Calculations on La at the Ca position (La_Ca) in tetragonal In₂CaO₄ in I4₁/amd (1 in 4) with GGA-PBEsol (remark: doubtful) yield a substitutional energy of -0.2 eV.